Computed values

* hexagonal NaBC (P6₃/mmc), Sr_Na, with 7.14% strontium: HSE06 (remark: doubtful) total spin magnetic moment of the cell 0.000 μB, highest spin magnetic moment among all atomic sites 0.000 μB